Formula, System, Theory, Remark, "Et − Ev (0/-1), Si [eV]"
(Si2O)≡Si• + S near the interface of HfO₂/SiO₂ on Si(001), "0.6 Å deep in Si, interface 1, top SiO₂/Si(001) interface", HISS, one site in one model; a lower structure may be missing; the passivant also bonds to other atoms; its rebonding leaves an atom further out short of a bond; the same calculation in HSE06 missed its lab check, 0.72